First-principles data

homogeneous gas-phase protolytic reaction between Ga(CH₃O)₂(CH₃) and CH₃OH producing Ga(CH₃O)₃ and CH₄ by ωB97X-D3(BJ) => Ga-O distance (new bond in the first product) 1.77 Å, Ga-O Mayer bond order (new bond in the first product) 1.11, Hirshfeld charge on the Ga in the first product 0.69 e, H-C distance (new bond in the second product) 1.10 Å, H-C Mayer bond order (new bond in the second product) 1.00